{"compound": "Si(110)/SiO2 interface (model C) with an atom of sulfur migrating along Si³⁺–O–Si⁴⁺ (bridge 13, bridging angle 136°)", "method": "PET-MAD (a learned potential)", "migration barrier [eV]": 1.19}